CsSbF6 (#225) was studied in r2SCAN, where its energy of formation equals -2.79 eV per atom. NiAu3 (#139) was studied in OFR2, where its energy of formation equals 0.08 eV per atom. Y2Ag2SeS3 (#8) was studied in HSE06, where its mean distance from S to its 5 nearest neighbours equals 2.696 Å and its mean distance from Se to its 5 nearest neighbours equals 2.816 Å. Within PBEsol, La2PdGa (#38) is found to have a Poisson's ratio (Hill average) of 0.432 and a longitudinal speed of sound in a polycrystal of 3.161 km/s. Within HSE06, Cd3ZnSTe3 (#160) is found to have a calculated band gap of 1.15 eV. Ca4TaNbN6 (C2) was studied in HSE06, where its calculated band gap equals 1.92 eV. Within r2SCAN, Cd3Hg2S3Se2 (#160) is found to have a density of 6.106 g/cm³, a mean distance to the nearest neighbour of 2.578 Å, a lattice constant a of 4.241 Å, a lattice constant c of 51.99 Å and a mean distance from the Hg site to its 4 nearest neighbours of 2.626 Å. SrIrGe2 (#166) (+2.25% biaxial strain in the (0001) plane, other dimensions held) was studied in HSE12s (remark: without LO-TO splitting), where its top optical phonon equals 181 cm⁻¹.